DFT results

| Formula | Space group | Theory | Density of electronic states g(E) within roughly 0.2 eV on either side of the Fermi level [states/eV per atom] | avg. Fermi velocity vF [10⁵ m/s] |
|---|---|---|---|---|
| tetragonal AuO | P42/mmc, no. 131 | vdW-DF | 0.393 | 3.957 |